| Crystal | Symmetry | System | Functional | Remark | Result |
|---|---|---|---|---|---|
| Rb2SiH6 | Fm-3m, no. 225 | - | AM05 | - | formation energy per atom -0.3 eV per atom |
| 1T-NbTe2 | - | P = 1 GPa | BEEF-vdW | - | minimum optical phonon frequency ω_min at the Γ point (imaginary modes negative) 105.7 cm⁻¹ |
| CoAg3 | I4/mmm, no. 139 | - | r2SCAN+rVV10 | not the ground state | cell volume per atom 16 Å³/atom |
| In2Ag2TiZr | P-4m2, no. 115 | - | r²SCAN | doubtful: the gap is so narrow that the bands may be crossed or inverted | calculated band gap 0.1 eV |